Formula & Theory & Breaking Ru-O bond distance at the TS [Å] & Imaginary frequency of the transition state (magnitude, rigid slab) [cm-1] & q_Bader(ads) at the TS [e] & Change in forward activation energy on including zero-point energy [eV] \\
\hline
the reaction Ru(OH)* → Ru* + OH* on Ru(10-11) & rev-vdW-DF2 & 2.35 & 129 & -0.39 & 0.01 \\